First-principles data

[RPBE at r2SCAN's lattice] hexagonal La2O3 [P-3m1], N on O's site next to Sr on La's site, charge +3, at a 4-fold site of O, C1 but nearly Cs symmetry: mean distance from N to 2 O neighbours (for the defect's N) = 1.378 Å
[PBEsol at r2SCAN's lattice] cubic yttrium oxide, Vac_Y–N_O, charge +2, C1 symmetry: mean distance from N to 2 O neighbours (for the defect's N) = 1.266 Å